DFT results

Task: estimate the r²SCAN+U result for triclinic CrCaP2O7 (#2).
Answer: P–O nearest-neighbor distance 1.50 Å, Cr–O nearest-neighbor distance 2.04 Å and Ca–O nearest-neighbor distance 2.28 Å